According to DFT-PBE, Nb3WO8 [P2/m] has a distance from oxygen to the closest atom in its first coordination shell of 1.976 Å and a distance from O to its farthest first-shell neighbor of 2.094 Å. According to DFT-PBE, monoclinic NbTaO5 [Pm, #6] has a distance from oxygen to the closest atom in its first coordination shell of 1.875 Å and a distance from O to its farthest first-shell neighbor of 2.186 Å. At the DFT-PBE level, TiRuV4W2O20 [Pm] shows a distance from oxygen to the closest atom in its first coordination shell of 1.678 Å and a distance from O to its farthest first-shell neighbor of 2.006 Å. At the DFT-PBE level, SnWO5 [Pm] shows a distance from oxygen to the closest atom in its first coordination shell of 1.795 Å and a distance from O to its farthest first-shell neighbor of 2.193 Å. At the DFT-PBEsol level, monoclinic TiZr2HfO8 [Pm, #6] shows a distance from oxygen to the closest atom in its first coordination shell of 1.800 Å and a distance from O to its farthest first-shell neighbor of 2.164 Å. According to DFT-PBEsol, monoclinic PdSeO4 [C2/c, #15] has a distance from oxygen to the closest atom in its first coordination shell of 1.690 Å and a distance from O to its farthest first-shell neighbor of 1.694 Å. At the DFT-PBEsol level, monoclinic Li2CO3 shows a distance from oxygen to the closest atom in its first coordination shell of 1.281 Å and a distance from O to its farthest first-shell neighbor of 1.302 Å. At the DFT-PBE level, monoclinic V2LiO4 [P21/m, #11] shows a distance from oxygen to the closest atom in its first coordination shell of 1.904 Å and a distance from O to its farthest first-shell neighbor of 2.201 Å. At the DFT-PBE level, monoclinic SbP4TaO10 [Pc, #7] shows a distance from oxygen to the closest atom in its first coordination shell of 1.581 Å and a distance from O to its farthest first-shell neighbor of 2.064 Å. According to DFT-PBE, tetragonal ordered W0.5Mo0.5O3 [P4mm, #99] ((001) in-plane biaxial strain of +1.5%, no out-of-plane cell relaxation) (remark: doubtful) has a distance from oxygen to the closest atom in its first coordination shell of 1.716 Å. According to DFT-PBEsol, monoclinic Al4SrO7 [C2/c, #15] has a distance from oxygen to the closest atom in its first coordination shell of 1.730 Å and a distance from O to its farthest first-shell neighbor of 1.818 Å. According to DFT-PBE, thortveitite-type Y2Si2O7 has a distance from oxygen to the closest atom in its first coordination shell of 1.640 Å and a distance from O to its farthest first-shell neighbor of 1.649 Å. According to DFT (LDA), monoclinic HfSnSiO6 [P2, #3] has a distance from oxygen to the closest atom in its first coordination shell of 1.618 Å and a distance from O to its farthest first-shell neighbor of 1.918 Å. According to DFT (r2SCAN), tetragonal Zn6K2O7 [P42/mnm, #136] (remark: doubtful: the cell's symmetry or starting geometry may have kept it from a lower structure) has a distance from oxygen to the closest atom in its first coordination shell of 1.867 Å and a distance from O to its farthest first-shell neighbor of 2.035 Å. At the DFT-PBE level, monoclinic GaInSc2Cd2O8 [C2/m, #12] shows a distance from oxygen to the closest atom in its first coordination shell of 2.049 Å and a distance from O to its farthest first-shell neighbor of 2.226 Å. According to rev-vdW-DF2, WCrO6 [P21/m] has a distance from oxygen to the closest atom in its first coordination shell of 1.585 Å and a distance from O to its farthest first-shell neighbor of 2.086 Å. At the DFT-PBEsol level, tetragonal ordered Hf0.75Zr0.25O2 [P-42m, #111] (under biaxial strain of +1% in the (001) plane) (remark: doubtful) shows a distance from oxygen to the closest atom in its first coordination shell of 2.055 Å. At the DFT-PBEsol level, orthorhombic NbScBa2O6 [Pmm2, #25] (remark: doubtful) shows a distance from oxygen to the closest atom in its first coordination shell of 1.881 Å. At the DFT-PBEsol level, LaAs3O8 [Cm] shows a distance from oxygen to the closest atom in its first coordination shell of 1.702 Å and a distance from O to its farthest first-shell neighbor of 2.067 Å. According to DFT-PBE, monoclinic AlGaO3 [Cm, #8] has a distance from oxygen to the closest atom in its first coordination shell of 1.791 Å and a distance from O to its farthest first-shell neighbor of 2.112 Å. According to DFT-PBEsol, SnGe2O6 [C2] (+2% biaxial strain in the (010) plane, other dimensions held) (remark: doubtful) has a distance from oxygen to the closest atom in its first coordination shell of 1.763 Å. According to DFT-PBE, monoclinic MoWCa2O8 [C2, #5] has a distance from oxygen to the closest atom in its first coordination shell of 1.761 Å and a distance from O to its farthest first-shell neighbor of 1.933 Å. At the DFT-PBE level, monoclinic ordered Zr0.5Ti0.5O2 [P21/m, #11] shows a distance from oxygen to the closest atom in its first coordination shell of 1.940 Å and a distance from O to its farthest first-shell neighbor of 2.152 Å. According to DFT-PBEsol, NaLiMn2O4 [P2] has a distance from oxygen to the closest atom in its first coordination shell of 1.879 Å and a distance from O to its farthest first-shell neighbor of 2.342 Å.